| compound | space group | case | theory | remark | result |
|---|---|---|---|---|---|
| Sc3C2Cl | P-3m1 | - | rSCAN | doubtful: it includes the strain energy of another functional's geometry | formation energy per atom -1.24 eV/atom |
| zirconium tin sulfide ZrSn$_{2}$S$_{6}$ | C2/m | -2.25% biaxial strain in the (001) plane | GLLB-SC | - | effective mass of electrons 0.75 m_0 |
| barium indium vanadium oxide Ba$_{2}$InVO$_{6}$ | P$\bar{3}$m1 | - | PBE+U | - | largest on-site spin moment 0.000 μ_B |
| MnFeAl$_{2}$ intermetallic | P4/mmm | - | SCAN | - | average DOS within approximately ±0.2 eV of the Fermi level 0.728 states/eV per atom; Fermi-surface average of v$_{F}$ 3.452 10⁵ m/s; spin polarization near E$_{F}$ -30.97 %; largest on-site spin moment 2.983 μ_B |